Simulation summary

AlLu2Ni2 [Immm, orthorhombic] by r2SCAN + Boltzmann transport (remark: this method missed its lab check) -> electrical resistivity due to phonon scattering at 295 K, current along a 10.4 μΩ·cm, b-axis phonon-limited resistivity at 295 K 43.9 μΩ·cm, phonon-limited electrical resistivity along c at 295 K 22.5 μΩ·cm, phonon-limited electrical resistivity at 295 K, averaged over directions 18.4 μΩ·cm
Ca2CdPt2 [Immm, orthorhombic] by r2SCAN + Boltzmann transport (remark: this method missed its lab check) -> electrical resistivity due to phonon scattering at 295 K, current along a 8.74 μΩ·cm, b-axis phonon-limited resistivity at 295 K 10.4 μΩ·cm, phonon-limited electrical resistivity along c at 295 K 14.1 μΩ·cm, phonon-limited electrical resistivity at 295 K, averaged over directions 10.7 μΩ·cm